Computed values

| Compound | Space group | Functional | Remark | Result |
|---|---|---|---|---|
| Cu2TaO4 | Cc, #9 | r2SCAN+rVV10 | - | largest atomic magnetic moment 0.59 Bohr magnetons; saturation magnetic polarisation J_s 0.02 T; abs(P(E_F)) 27 %; energetic preference for ferromagnetism over the lowest-lying alternative ordering -28 meV per magnetic atom |
| NbV7O8 | C2/m, #12 | r2SCAN+U | - | largest atomic magnetic moment 2.13 Bohr magnetons; saturation magnetic polarisation J_s 0.00 T |
| CoGa2 | P4/mmm, #123 | r2SCAN | - | largest atomic magnetic moment 0.07 Bohr magnetons; saturation magnetic polarisation J_s 0.02 T; abs(P(E_F)) 4 % |
| LuZrMnB6 | Pmma, #51 | r2SCAN | - | largest atomic magnetic moment 0.21 Bohr magnetons; saturation magnetic polarisation J_s 0.00 T; abs(P(E_F)) 0.00 %; energetic preference for ferromagnetism over the lowest-lying alternative ordering -67 meV per magnetic atom |
| Ta3O4N | P-1 | r2SCAN | the magnetic order is undecided | largest atomic magnetic moment 0.14 Bohr magnetons; saturation magnetic polarisation J_s 0.02 T; abs(P(E_F)) 32 % |
| LuMnCoSi2 | P4/nmm | r2SCAN | the magnetic order is undecided | largest atomic magnetic moment 2.29 Bohr magnetons; saturation magnetic polarisation J_s 0.34 T; abs(P(E_F)) 5 %; energetic preference for ferromagnetism over the lowest-lying alternative ordering 1 meV per magnetic atom |
| Co13Ni10B6 | Fm-3m, #225 | r2SCAN | - | largest atomic magnetic moment 1.96 Bohr magnetons; saturation magnetic polarisation J_s 0.96 T; abs(P(E_F)) 50 %; energetic preference for ferromagnetism over the lowest-lying alternative ordering 41 meV per magnetic atom |
| CrNb5O6 | P4/mmm, #123 | r2SCAN | - | largest atomic magnetic moment 2.24 Bohr magnetons; saturation magnetic polarisation J_s 0.00 T; abs(P(E_F)) 0.00 %; energetic preference for ferromagnetism over the lowest-lying alternative ordering -9.8 meV per magnetic atom |
| Ru2IrO5 | Pmn21, #31 | r2SCAN | - | largest atomic magnetic moment 0.72 Bohr magnetons; saturation magnetic polarisation J_s 0.00 T; abs(P(E_F)) 0.00 % |
| BaTiO | Cmcm | r2SCAN | - | largest atomic magnetic moment 0.47 Bohr magnetons; saturation magnetic polarisation J_s 0.01 T; abs(P(E_F)) 5 %; energetic preference for ferromagnetism over the lowest-lying alternative ordering -6 meV per magnetic atom |
| Tl2CuF6 | I-4m2, #119 | HSE06 | - | largest atomic magnetic moment 0.82 Bohr magnetons; saturation magnetic polarisation J_s 0.00 T; energetic preference for ferromagnetism over the lowest-lying alternative ordering -4 meV per magnetic atom |
| Mn3Fe4Co | I4/mmm | r2SCAN | the magnetic order is undecided | largest atomic magnetic moment 3.70 Bohr magnetons; saturation magnetic polarisation J_s 0.71 T; abs(P(E_F)) 85 % |